gas-phase oxidative addition Rh(MeCp) + SiHCl3 → RhH(SiCl3)(MeCp) by r2SCAN-D4 on a saddle from the learned potential OrbMol-v2 (remark: not checked against measurements; DFT didn't confirm this saddle) -> transition-state electronic energy relative to the separated reactants (triplet path, step 2 of 2) -182.8 kJ/mol
N dangling-bond defect (two Si back bonds) near the nitrogen-incorporated SiO<sub>2</sub>/Si(110) interface, 0.3 Å into the amorphous SiO2 from interface 2, total charge 0, reaction: N-H + H′2 → N-H′ + HH′ by r²SCAN (remark: one path at one site in one model; the same calculation in HSE06 missed its lab check) -> forward barrier 3.24 eV, reverse barrier 3.24 eV, reaction energy (final less initial state) 0.00 eV
α-Al<sub>2</sub>O<sub>3</sub>(0001) (hydroxylated, bridging OH: 15.3 nm⁻²), band of the wag of CH2 bonded to C and Si (mixed with the rock of CH3 bonded to C; twist of CH2 bonded to C and Si; 2 modes per cell) at the reacting site after the step O-H* + Si(nPr)Cl3 → O-Si(nPr)Cl2* + HCl, cell area 1.4 nm² by r2SCAN+rVV10 (remark: such values missed their lab check in r2SCAN+rVV10; the product may have lower forms) -> harmonic wavenumber (intensity-weighted mean) 1217 cm-1, harmonic wavenumber with D in place of H 1009 cm-1
reactant complex of the gas-phase reaction MoCp2 + SiH3NHSiH3 → MoH(N(SiH3)2)Cp2, triplet; second reactant: a molecular model of an imide bridge; surface modeled: silicon nitride by ωB97X-D3(BJ) -> entropy at 298 K and 1 bar relative to the separated reactants -147.8 J/(mol K), total Hirshfeld charge on the first reactant's atoms 0.07 e, net spin population on the first reactant's atoms 1.97